Simulation summary

Compound	Space group	System	Theory	Remark	Result
Co6NiGe4	P3m1	neutral Co vacancy (site 1 of 6), 33-atom cell	PBEsol	-	N(E) within ~0.4 eV of E$_F$ 1.005 states/eV per atom; spin polarisation in the vicinity of the Fermi level -24.71 %; total spin magnetic moment of the cell 7.436 Bohr magnetons; largest on-site spin moment 1.289 Bohr magnetons
AgZnGa	P3m1	(11-20) surface, 7.3 Å film	PBEsol	-	surface energy per unit area 0.87 J/m2
(10$\bar{1}$0)-oriented Ca$_6$PdBi$_2$ surface	P$\bar{6}$2m	14.5 Å film	r2SCAN+SOC	-	vacuum work function 2.83 eV
(10$\bar{1}$1)-oriented MgGeO$_3$ ilmenite surface	-	4.1 Å film	HSE06	-	ionisation energy 6.40 eV
FeCuO	P4/nmm	-	r2SCAN	not the ground state	N(E) within ~0.2 eV of E$_F$ 0.613 states/eV per atom; spin polarisation in the vicinity of the Fermi level -56.40 %; largest on-site spin moment 3.563 Bohr magnetons
InAl$_2$As$_3$	Cmc2$_1$	neutral aluminum vacancy, 36-atom cell	sX-LDA	doubtful	total spin magnetic moment of the cell 3 Bohr magnetons
(110)-oriented V$_3$W$_5$ surface	P4/mmm	10.9 Å film	PBEsol	-	vacuum work function 4.88 eV
TiAl$_7$	Fm$\bar{3}$m	neutral titanium vacancy, 32-atom cell, Ti-rich	PBEsol	doubtful	formation enthalpy 1.39 eV
alpha-NiMoO$_4$	-	nitrogen at the oxygen position (site 3 of 5), 6.25% N	optB88-vdW	-	total spin magnetic moment of the cell 7 Bohr magnetons; largest on-site spin moment 1.510 Bohr magnetons
(100)-oriented Cs$_2$VOF$_5$ surface	I4mm	12.4 Å film	r2SCAN	-	calculated smallest direct gap 3.034 eV
Co3Si	P63/mmc	V substituting for Co, 1 in 18	r2SCAN+rVV10	-	N(E) within ~0.4 eV of E$_F$ 0.982 states/eV per atom
ZrTa2	Fd-3m	neutral Ta-on-Zr antisite, 24-atom cell	r2SCAN-L	-	N(E) within ~0.4 eV of E$_F$ 1.813 states/eV per atom